DFT results

DFT (r2SCAN) predicts that the S-F pair (SO–FO) in m-hafnium dioxide (remark: F_O–S_O(+5) may not be converged; a level of F_O–S_O may be missing) has a metastable (+6/+5) transition level above the valence band of -0.37 eV and a metastable (+5/+4) transition level above the valence band of 0.96 eV.